Simulation summary

With DFT-r2SCAN, we obtain for BiPd3O6 (space group Cmmm) a plasma energy ħω_p of 2.29 eV, a root-mean-square Fermi velocity of 3.33 ×10⁵ m/s, an interconnect figure of merit ρλ of 33.1 ×10⁻¹⁶ Ω m², a smallest intraband plasma frequency of 1.92 eV, a max. plasma freq. of 2.89 eV and a ρ0λ along the best axis of 20.4 ×10⁻¹⁶ Ω m².

Calculations on PbSnTeO6 (space group P-31c) with DFT-r2SCAN yield an O 2p orbital occupancy per atom of 5.0 and a centroid of the occupied O 2p PDOS (E_VBM = 0) of -3.02 eV.

With DFT-r2SCAN, we obtain for LaScNi2Ga2 (space group P-3m1) a spectral reflectance R(λ) at 450 nm of 48 %, a spectral reflectance R(λ) at 550 nm of 45 %, a spectral reflectance R(λ) at 633 nm of 52 % and a spectral reflectance R(λ) at 650 nm of 53 %.

With DFT-r2SCAN, we obtain for BaPd12Ge6 (space group R-3m) a modulus of the germanium nuclear quadrupole coupling e²Qq/h of 23.6 MHz and a max. NQR freq. (Ge) of 3.77 MHz.